First-principles data

Within BLYP, the (100) surface of CaNiSi3 (I4mm) (8.1 Å film) (remark: doubtful: it includes the strain energy of another functional's geometry) is found to have a surface energy of 0.50 J/m².
Within r²SCAN, the (001) face of zirconium cobalt germanide Zr$_{2}$CoGe (P2$_{1}$/m) (film 20.6 angstroms in thickness) is found to have a surface energy of 1.77 J/m².
The (100) surface of LaPdAuSn2 (P4/nmm) (6.9 Å film) was studied in HSE06 (remark: doubtful: it includes the strain energy of another functional's geometry), where its surface energy equals 1.03 J/m².
Within r²SCAN, the (111) surface of Mg2RuH6 (Fm-3m) (3.8 Å film) is found to have a surface energy of 0.50 J/m².
Within PBEsol, the (110) face of intermetallic MnAuCuAl (F$\bar{4}$3m) (film 6.5 angstroms in thickness) is found to have a surface energy of 1.45 J/m².
Within LDA, the (110) face of intermetallic OsAl$_{2}$ (I4/mmm) (film 8.9 angstroms in thickness) (remark: doubtful: it includes the strain energy of another functional's geometry) is found to have a surface energy of 2.41 J/m².
The (11$\bar{2}$0) face of In$_{5}$N$_{3}$P$_{2}$ (R3m) (film 7.5 angstroms in thickness) was studied in PET-OMat-S (machine-learned potential), where its surface energy equals 0.57 J/m².
The (110) surface of MgNb2Rh3 (P4/mmm) (6.2 Å film) was studied in PET-OMAD-S (machine-learned potential), where its surface energy equals 2.12 J/m².
The (100) face of intermetallic YIn$_{6}$ (P4/nbm) (film 9.8 angstroms in thickness) was studied in r²SCAN, where its surface energy equals 0.71 J/m².
Within SG4, the (110) face of intermetallic ScTiCu$_{4}$Al$_{2}$ (I4$_{1}$/amd) (film 10.7 angstroms in thickness) (remark: doubtful: it includes the strain energy of another functional's geometry) is found to have a surface energy of 1.93 J/m².
Within TM, the (100) face of magnesium cadmium zinc telluride MgCdZn$_{3}$Te$_{5}$ (Imm2) (film 8.8 angstroms in thickness) (remark: doubtful: it includes the strain energy of another functional's geometry) is found to have a surface energy of 0.34 J/m².
The (100) face of cesium rubidium palladium sulfide CsRbPdS$_{2}$ (Imm2) (film 11.0 angstroms in thickness) was studied in HSE03 (remark: doubtful: it includes the strain energy of another functional's geometry), where its surface energy equals 0.60 J/m².
The (001) surface of Ca2NbN3 (C2/c) (10.5 Å film) was studied in LDA (remark: doubtful: it includes the strain energy of another functional's geometry), where its surface energy equals 1.71 J/m².
The (100) face of intermetallic Au$_{2}$Ag (Pnma) (film 11.6 angstroms in thickness) was studied in PBEsol, where its surface energy equals 1.26 J/m².
Within PBEsol, the (11-20) surface of GaB3N3P (P3m1) (5.8 Å film) is found to have a surface energy of -0.54 J/m².
Within PBEsol, the (11$\bar{2}$0) face of zirconium molybdenum carbide Zr$_{2}$Mo$_{2}$C$_{3}$ (R3m) (film 7.9 angstroms in thickness) is found to have a surface energy of 2.75 J/m².
Within PBEsol, the (110) face of intermetallic UCo (I2$_{1}$3) (film 8.8 angstroms in thickness) is found to have a surface energy of 2.25 J/m².
Within r²SCAN, the (10$\bar{1}$1) face of intermetallic MgRh$_{2}$Bi$_{4}$ (R$\bar{3}$m) (film 3.9 angstroms in thickness) is found to have a surface energy of 0.54 J/m².
The (010) face of barium scandium copper selenide BaScCuSe$_{3}$ (P2$_{1}$/m) (film 4.0 angstroms in thickness) was studied in r2SCAN+D3(BJ)+SOC (remark: doubtful: it includes the strain energy of another functional's geometry), where its surface energy equals 0.60 J/m².
Within LDA, the (100) face of ordered LaP$_{0.2}$As$_{0.8}$ (Immm) (film 4.3 angstroms in thickness) (remark: doubtful: it includes the strain energy of another functional's geometry) is found to have a surface energy of 1.13 J/m².
The (11$\bar{2}$0) face of intermetallic BaSrAg$_{2}$Zn$_{2}$ (P$\bar{3}$m1) (film 9.2 angstroms in thickness) was studied in r2SCAN+SOC (remark: doubtful: it includes the strain energy of another functional's geometry), where its surface energy equals 0.67 J/m².
Within PBEsol, the (100) face of scandium nickel silicide ScNiSi$_{3}$ (Cmmm) (film 3.8 angstroms in thickness) is found to have a surface energy of 1.71 J/m².
Within r²SCAN, the (001) face of niobium tungsten boride NbWB (Cmcm) (film 4.7 angstroms in thickness) is found to have a surface energy of 3.78 J/m².
Within PET-MAD-S 1.6 (machine-learned potential), the (11$\bar{2}$0) face of cesium potassium cadmium phosphide CsKCd$_{2}$P$_{2}$ (P$\bar{3}$m1) (film 6.6 angstroms in thickness) is found to have a surface energy of 0.52 J/m².
Within PBEsol, the (010) surface of Ag5Cu4 (Fmm2) (5.9 Å film) is found to have a surface energy of 1.20 J/m².
Within HSE06, the (010) surface of Ba2CaUO6 (P21/c) (6.1 Å film) is found to have a surface energy of 1.02 J/m².
The (100) face of Y$_{5}$SiSe$_{4}$ (I4/m) (film 18.1 angstroms in thickness) was studied in MS1 (remark: doubtful: it includes the strain energy of another functional's geometry), where its surface energy equals 0.89 J/m².
The (110) surface of MgMnF4 (C2/c) (9.2 Å film) was studied in PBEsol, where its surface energy equals 0.52 J/m².
The (10-10) surface of Au5Sn (R32) (7.4 Å film) was studied in PBEsol, where its surface energy equals 0.98 J/m².
Within r²SCAN, the (101) face of tetragonal dichromium boride (film 6.5 angstroms in thickness) is found to have a surface energy of 3.67 J/m².
The (100) surface of TiTa (Cmmm) (9.3 Å film) was studied in HISS (remark: doubtful: it includes the strain energy of another functional's geometry), where its surface energy equals 2.45 J/m².
Within PBEsol, the (11-20) surface of Au3In3BiSb2 (P3m1) (9.3 Å film) is found to have a surface energy of 0.54 J/m².